rev-vdW-DF2 with HSE06 band edges run on ZnInGaO4 (R3m), Er on In's site, with the pure elements as reservoirs (remark: the guest's 4f shell is frozen; not checked against measurements) finished: formation energy with Fermi level in mid gap = -4.53 eV, most stable charge with Fermi level in mid gap = 0.00 e
rev-vdW-DF2 on r2SCAN+rVV10 geometries run on vitreous Ga2O3, reaction Ga-O + H2O → Ga-OH + H-O of one molecule with one Ga-O bond, single site chosen for a low-energy product: bond length 1.79 Å, Ga under attack with 4 O neighbors, departing O with 2 Ga neighbors and a bond angle of 103° (remark: not checked against measurements; a learned potential made the glass; other bonds change too; the search is unsure in glasses with a metal) finished: energy of the molecule beside the bond before it reacts (relative to the free gas and the empty glass) = -0.81 eV
RPBE//r2SCAN+rVV10 run on clean 2×1-reconstructed Si(001) surface with one C impurity just beneath the reaction site, reaction SiH3CH3(g) → SiH2CH3* + H* (dissociative adsorption) at the two atoms of one dimer (bare Si and bare Si), 2.36 nm² surface cell (remark: r2SCAN+rVV10 missed its lab check on barriers) finished: activation barrier (from the adsorbed state) = 0.32 eV, transition-state energy (relative to the separated reactants) = 0.27 eV, reverse barrier = 2.08 eV
PBE0-D3(BJ)/SMD//B3LYP-D4 with no outer waters run on aqueous conversion of [Zr(CHO2)(OH)3(H2O)2] (distorted octahedral, singlet, ligand bound by 1 carboxyl O) to [Zr(CHO2)(OH)3(H2O)] (octahedral, singlet, ligand bound by 2 carboxyl O), balanced by liquid water; ligand, in any protonation state: formate (remark: not checked against measurements) finished: standard Gibbs energy change at 25 °C = 12.7 kJ/mol
r2SCAN-D4//ωB97X-D3(BJ) run on H⁻ + GaH2(OH2)⁺ ion-pair channel of gas-phase GaH3(OH2) under electron impact (remark: not checked against measurements) finished: thermochemical threshold energy at 0 K = 8.63 eV
optB88-vdW//rev-vdW-DF2 run on CH3CH2CHC adsorbed on the Co/Si termination of CoSi(100) (remark: the same calculation in rev-vdW-DF2 missed its lab check) finished: formation energy (against CH4(g) and H2(g)) = 3.36 eV
PBEsol run on Mn substituting for Ru at the coincidence interface of RuAl(110) with N-terminated TiN(111), one solute atom per 1.64 nm², matched at 13:21 surface cells, rotated by 11.3°, TiN strained by 1.7% and -1.2% (remark: the same calculation in r2SCAN missed its lab check; an idealized interface, with no sites tried inside the TiN) finished: Rice-Wang change in the work of separation per solute atom (negative if embrittling) (solute on the TiN fracture surface) = -0.21 eV
transition-state theory on optB88-vdW//r2SCAN+rVV10 (no better than guessing on published processes) run on bare W(110) versus β-Si3N4(0001) with 6.0 OH and 6.0 NH per nm², initial uptake of tetrakis(dimethylamido)hafnium with no inhibitor, precursor at 10 Pa (remark: r2SCAN+rVV10 missed its lab check on sticking probabilities; first steps on ideal surfaces, not a film's selectivity; the slab has a lower form; this approach missed its lab check on selectivity; uptake on W(110) may be too high) finished: log10 of the uptake rate on W(110) over that on hydroxylated Si3N4 (150 °C) = 0.0, log10 of the uptake rate on W(110) over that on hydroxylated Si3N4 (250 °C) = 0.0, log10 of the uptake rate on W(110) over that on hydroxylated Si3N4 (350 °C) = 0.0
HSE06 on r2SCAN geometries run on amorphous indium gallium zinc oxide with an atomic ratio of In:Ga:Zn = 1:1:4, In atom (bonded to 5 O; to 6 O without the defect; 3.58 Å from the defect) at an O vacancy holding one H (charge +1; as H on metal; the missing O was bonded to 4 Zn; nearest metals Zn at 2.0 Å, Zn at 2.0 Å, Zn at 2.0 Å, Zn at 3.0 Å and Zn at 3.4 Å) (remark: such values missed their lab check, which had only other elements; a learned potential made the glass) finished: quadrupole coupling C_Q of ¹¹⁵In = -197 MHz
ωB97M(2) with measured sublimation enthalpies run on the reaction MoCl5(g) + 5/3 (CH3)3CNH2(g) → Mo(s) + 5/3 CH3C(CH2)CH3(g) + 5/6 N2(g) + 5 HCl(g) (remark: the same calculation in ωB97M-V missed its lab check) finished: reaction enthalpy at 298 K = 1.29 eV
a collision-limit estimate on CCSD(T)//PBE0-D3(BJ) with Lindemann falloff run on gas-phase reaction WO2F → WOF + O (remark: not checked against measurements) finished: log10 of an upper bound on the rate constant in s⁻¹ (300 °C, in 100 Pa of N2) = -48.0
rev-vdW-DF2 run on dissociation of adsorbed AlH(CH3)Cl into adsorbed AlH(CH3) and Cl on the Al/Sc-terminated Al3Sc(111) surface (remark: this method missed its lab check) finished: activation barrier from the adsorbed reactant = 0.03 eV, energy of the transition state relative to the gas-phase reactant = -1.68 eV
PBEsol on rescaled r2SCAN geometries run on IrAl (Pm-3m, no. 221), unsupported Ø 1.33 nm nanowire with [111] axial orientation, made, 54 atoms per unit cell, composition Al27Ir27 (remark: this method missed its lab check on elements' work functions) finished: work function = 5.01 eV
r2SCAN run on Al2O3 (alumina) (R-3c, no. 167), corundum phase, under uniaxial tensile stress in the [0001] direction (remark: past the first instability in r2SCAN) finished: transverse strain (along [2-1-10], at 15% tensile strain) = -1.6 %, transverse strain (along [2-1-10], at 17.5% tensile strain) = -1.6 %, transverse strain (along [2-1-10], at 20% tensile strain) = -1.4 %, transverse strain (along [2-1-10], at 21.2% tensile strain) = -1.3 %, transverse strain (along [2-1-10], at 22.5% tensile strain) = -1.0 %
r2SCAN-D4//PBE0-D3(BJ) run on gas-phase reaction GeH3I → GeH2I + H finished: bond dissociation enthalpy at 298 K = 326.1 kJ/mol
rev-vdW-DF2 run on elementary step Ru(C2H5)(CO)* + * → Ru(C2H5)* + CO* on Ru(10-11) (remark: this method puts whole depositions too far uphill) finished: reaction energy (each species adsorbed separately) = -0.28 eV
PBEsol on r2SCAN geometries run on interstitial Ba atom in organosilicate glass (SiCOH) with a single methyl group per Si, q = +2 e, averaged over the simulation cells (remark: not checked against measurements; the glass is a bond-switching model; a saddle is unconfirmed) finished: barrier to migrate 10 Å from its lowest site = 1.34 eV
scalar-relativistic PBE0 run on isolated system of one neutral phosphorus atom and one neutral platinum atom, lowest-energy state found, with respect to the isolated atoms (remark: not checked against measurements) finished: interaction energy (0.25 Å apart) = 10809.1 eV, interaction energy (0.3 Å apart) = 6910.2 eV, interaction energy (0.35 Å apart) = 4641.6 eV, interaction energy (0.4 Å apart) = 3224.7 eV, interaction energy (0.45 Å apart) = 2285.3 eV, interaction energy (0.5 Å apart) = 1649.5 eV
ωB97M-V//ωB97X-D3(BJ) run on gas-phase dissociative electron attachment e⁻ + RuMeCl2 → RuCl2⁻ + CH3 (remark: not checked against measurements) finished: thermochemical threshold energy at 0 K = -0.90 eV
unimolecular rate theory on ωB97M(2)//PBE0-D3(BJ) run on gaseous AlH2Br, 10 Pa in 100 Pa N2 (remark: the same calculation in ωB97M-V missed its lab check on main-group rates) finished: log10 of the total one-step unimolecular decomposition rate in s⁻¹ (100 °C) = -28.7, log10 of the total one-step unimolecular decomposition rate in s⁻¹ (200 °C) = -20.3, log10 of the total one-step unimolecular decomposition rate in s⁻¹ (300 °C) = -14.8, log10 of the total one-step unimolecular decomposition rate in s⁻¹ (400 °C) = -11.0
r2SCAN run on interstitial Y in amorphous Si4O5N2, most stable site in each amorphous cell, cell-averaged (remark: not checked against measurements; a learned potential made the glass; an electronic state is unsure) finished: transition level above valence band (+1/0) = 2.48 eV
r2SCAN+rVV10 run on CF2 on the clean, siloxane-closed (0001) surface of α-quartz SiO2, associative (non-dissociative) adsorption at 0.70 nm⁻² finished: shortest nonbonded distance from adsorbate C to surface O = 3.12 Å, largest change in C-F bond length on adsorption = 0.001 Å
harmonic transition-state theory on rev-vdW-DF2 run on the reaction Ru(acac)3* → Ru(CH3C(O)CC(CH3)O)(acac)2* + H* on Ru/Si-terminated CsCl-type RuSi(110), acac: acetylacetonate (remark: this method missed its lab check on barriers; the barrier may be too low, as DFT didn't follow the whole path) finished: log10 of the forward rate constant in s⁻¹ (200 °C) = 6.3, log10 of the forward rate constant in s⁻¹ (300 °C) = 7.6, log10 of the forward rate constant in s⁻¹ (400 °C) = 8.6, log10 of the backward rate constant in s⁻¹ (300 °C, per site at unit coverages) = -5.3, log10 of the reaction probability per collision from the gas (300 °C) = -4.7
ωB97M-V//r2SCAN+rVV10 run on otherwise clean GaP(001)-2×4 with mixed dimers, reaction H2(g) + CH3* → H* + CH4(g) (exchange with a surface group; the molecule's H atom bonds to the surface group's C atom, and the rest of the molecule stays on the surface) at a surface Ga atom, a neighbouring P bears H, 2.36 nm² cell (remark: not checked against measurements) finished: activation barrier (from the adsorbed state) = 1.84 eV, transition-state energy (relative to the separated reactants) = 1.76 eV, reverse barrier (from the adsorbed products) = 2.31 eV, overall barrier (largest rise from any state to a later one, desorption included) = 1.84 eV
r2SCAN run on single hydrogen atom at an oxygen vacancy site in amorphous In-Ga-Zn oxide, cation ratio In:Ga:Zn = 1:3:2, total charge +1, r(H–Ga)₁ = 1.69 Å, r(H–Ga)₂ = 1.77 Å, r(H···O) = 2.50 Å to the nearest O (remark: a learned potential made the glass; this method's wavenumbers just missed their lab check) finished: highest harmonic wavenumber of H = 1574 cm-1, Bader charge of H = -0.48 e
r2SCAN run on wurtzite gallium nitride, N vacancy defect paired with a H interstitial defect, overall spin moment 0 μB when the defect charge is +2, 1 μB when it is +1 (remark: one charge is never the lowest (negative U); this method missed its lab check) finished: transition level above valence band (+2/+1) = 1.87 eV, transition level below conduction band (+2/+1) = 0.49 eV
transition-state theory on HSE06-D3(BJ)//r2SCAN+rVV10 with a CCSD(T) cluster correction run on otherwise H-covered Si(001)-2×1 with rebonded SB steps, reaction Cl* + H* → HCl(g) (recombinative desorption) at the two atoms of the upper terrace's last dimer (Si-Cl and Si-H), 4.73 nm² cell (remark: r2SCAN+rVV10 missed its lab check on barriers; a bare dimer is flat rather than buckled in some state; the products lie above the transition state) finished: log10 of the rate constant of crossing the barrier in s⁻¹ (400 °C) = -6.5, log10 of the rate constant of crossing the barrier in s⁻¹ (600 °C) = -1.8, log10 of the rate constant of crossing the barrier in s⁻¹ (800 °C) = 1.1, log10 of the rate constant of crossing the barrier in s⁻¹ (1000 °C) = 3.1
r2SCAN+rVV10 run on Si(001)-(2×1) with SB steps lacking rebonded edge atoms and H passivation away from the reaction site, reaction Br* + H* → HBr(g) (recombinative desorption) at two neighbouring atoms of a step's edge (Ge-Br and Ge-H), 4.73 nm² surface cell (remark: not checked against measurements; a state with two lone dangling bonds may have a lower, spin-polarized form; its electronic state is in doubt) finished: reaction energy (to the separated products) = 2.54 eV, desorption energy of the gaseous product = 0.15 eV
harmonic transition-state theory on rev-vdW-DF2 run on CH2CHCH(a) → CHCHCH(a) + H(a) on the Si-terminated (10-12) face of TaSi2 (remark: this method missed its lab check on barriers) finished: log10 of the forward rate constant in s⁻¹ (200 °C) = 6.9, log10 of the forward rate constant in s⁻¹ (300 °C) = 7.9, log10 of the forward rate constant in s⁻¹ (400 °C) = 8.7, log10 of the backward rate constant in s⁻¹ (300 °C, per site at unit coverages) = 3.8
scalar-relativistic PBE0 run on an isolated pair of neutral Si and Lu atoms, lowest electronic state found, head-on collision, by centre-of-mass energy (remark: not checked against measurements) finished: distance of closest approach (at 1 eV) = 1.901 Å, distance of closest approach (at 3 eV) = 1.773 Å, distance of closest approach (at 10 eV) = 1.553 Å, distance of closest approach (at 30 eV) = 1.307 Å, distance of closest approach (at 100 eV) = 1.036 Å, distance of closest approach (at 300 eV) = 0.786 Å
transition-state theory on HSE06-D3(BJ)//r2SCAN+rVV10 with a ωB97M-V cluster correction run on otherwise H-covered Ge(001)-2×1, reaction AsH2C(CH3)3(g) → AsHC(CH3)3* + H* (dissociative adsorption) at the two atoms of one dimer (bare Ge and bare Ge), 2.56 nm² cell (remark: r2SCAN+rVV10 missed its lab check on barriers) finished: log10 of the rate constant of crossing the barrier in s⁻¹ (from the adsorbed state, 300 °C) = 4.9, log10 of the rate constant of crossing the barrier in s⁻¹ (from the adsorbed state, 400 °C) = 6.1, log10 of the rate constant of crossing the barrier in s⁻¹ (from the adsorbed state, 500 °C) = 7.0
PBEsol on rescaled r2SCAN geometries run on Pd2Si (palladium silicide) (P-62m, no. 189), F(i) diffusion (remark: not checked against measurements) finished: migration barrier for diffusion in three dimensions (without zero-point energy) = 2.05 eV, migration barrier for diffusion in three dimensions (with zero-point energy from r2SCAN) = 2.05 eV